{"formula": "Pt4Zn3Al", "sg": "#139", "xc": "HSE06", "cell volume per atom [Å³ per atom]": 14.3}